Computed values

crystal, case, method, remark, min. principal dielectric constant (static), intermediate principal value of the static permittivity tensor, maximum principal static relative permittivity
8-formula-unit perovskite BaTiO3 supercell with 4 K for Ba and 4 Nb for Ti, "SQS (one configuration), zero-stress relaxation, monoclinic Cc, pseudocubic a ≤ b ≤ c, single domain at 0 K, constant strain (clamped)", LDA, "the same calculation in r2SCAN+rVV10 missed its lab check; the cell is polar, so this may be a frozen ferroelectric's response", 90.8, 102, 148
"BaTiO3 in the perovskite structure with 4 Sr and 4 Hf substituting for Ba and Ti, respectively, per 8 f.u.", "constant-strain, single-domain values at 0 K for one stress-free quasirandom P1 structure, pseudocubic axes ordered a ≤ b ≤ c", r2SCAN+rVV10 with PBEsol's Born charges and ε∞, "this method missed its lab check; the cell is polar, so this may be a frozen ferroelectric's response", 46.1, 54.0, 57.4